DFT results

Ir3Si (space group No. 140), cadmium-on-iridium substitution (12-fold site), 4.17% Cd | r2SCAN | lattice parameter a 5.279 Å | cell parameter along the c axis 7.961 Å | mean dopant–neighbour distance over the 12 closest atoms 2.779 Å | relative change in volume per atom 1.134 %
Zr6AlAs2 (space group P-62m), (10-10) surface, 12.7 Å film | HISS (remark: doubtful: it includes the strain energy of another functional's geometry) | γ_surf 1.84 J m-2
Ge2BiInTe5 (space group No. 156), tin-on-indium substitution, 1 in 4 | SCAN+rVV10 | DOS within ~0.4 eV of E_F 0.258 states/eV per atom
FeSi2 (space group Cmce), Cu substituting for Fe (site 2 of 2), 1 in 8 | r2SCAN+rVV10 | calculated energy separation between the highest filled and lowest empty states 0.000 eV
Rh3V (space group No. 194), (0001) surface plane, 8.5 Å film | HSE12 | DOS within ~0.2 eV of E_F 0.759 states/eV per atom
Ga2Os (space group No. 70), (001) surface plane, 4.3 Å film | HSE06 | calculated bandgap 0.00 eV
Ga4In5Zn (space group No. 12), (100) surface plane, 8.4 Å film | r2SCAN+D3(BJ)-ATM (remark: doubtful) | γ_surf 0.52 J m-2
Pd3NiFeZr (space group No. 160) | PET-OMat-S (machine-learned potential) | frequency of the highest optical mode at Γ in the computed cell 346.0 cm-1
Ru3Ti2Sb2 (space group No. 160), (11-20) surface plane, 10.9 Å film | r2SCAN | ionization potential (IP) 4.07 eV
Y4LaSe5 (space group No. 166) | r2SCAN+D3(BJ) | DOS within ~0.2 eV of E_F 0.505 states/eV per atom
Y2H2BrI3 (space group No. 156) | DD-PBE0 | calculated largest eigenvalue gap in the neighborhood of the Fermi level 4.066 eV | calculated energy separation between the highest filled and lowest empty states 4.066 eV
Co3RuCu2Al6 (space group I4mm) | PBEsol | V/N 12.2 Å^3/atom
ZnSn3O4 (space group No. 38), gallium-on-zinc substitution (site 1 of 2), 1 in 4 | DD-r2SCANH | calculated largest eigenvalue gap in the neighborhood of the Fermi level 1.308 eV | calculated energy separation between the highest filled and lowest empty states 1.308 eV | total magnetization of the cell 1 Bohr magnetons | maximum spin magnetic moment on a single atom 0.312 Bohr magnetons
AgAu3Pd3 (space group No. 176), (0001) surface plane, 11.7 Å film | BEEF-vdW | electron work function 5.40 eV
SnLaO (space group No. 129), (100) surface plane, 6.1 Å film | r2SCAN | average nearest-neighbor distance 2.515 Å | film thickness measured between the outermost atomic centers 4.073 Å | smallest interatomic separation 2.268 Å
GaCoTi2 (space group No. 123) | LDA (remark: doubtful: it includes the strain energy of another functional's geometry) | E_f -0.45 eV/atom
Cd3SSeTe (space group Cc), (010) surface, 3.8 Å film | EV93 | electron affinity (EA) 3.13 eV
Ca2SrO3 (space group No. 164) | N12-SX | calculated largest eigenvalue gap in the neighborhood of the Fermi level 5.045 eV | calculated energy separation between the highest filled and lowest empty states 5.045 eV
Ni2Sr2S5O (space group No. 38) | LDA | DOS within ~0.4 eV of E_F 0.533 states/eV per atom
RuMnCaSi2 (space group No. 119) | WC | DOS within ~0.4 eV of E_F 0.519 states/eV per atom | spin polarization P close to the Fermi level -8.78 % | maximum spin magnetic moment on a single atom 2.561 Bohr magnetons
TcCs2Br4I2 (space group No. 139), neutral technetium vacancy, 36-atom cell | HSEsol (remark: doubtful: the run may have ended in a false, metastable or unconverged electronic or spin state) | DOS within ~0.4 eV of E_F 0.434 states/eV per atom
GaAl2S3 (space group No. 12) | TPSSh (remark: doubtful: it includes the strain energy of another functional's geometry) | energy relative to the composition-weighted average of GaS and AlS in their C2/m forms -7.193 meV per atom
AlZnPdTi (space group No. 216), (110) surface plane, 4.4 Å film | HSE06 | calculated bandgap 0.00 eV
Ag3PSe4 (space group No. 31), aluminum-on-phosphorus substitution, 1 in 4 | optB86b-vdW | calculated largest eigenvalue gap in the neighborhood of the Fermi level 0.552 eV | calculated energy separation between the highest filled and lowest empty states 0.000 eV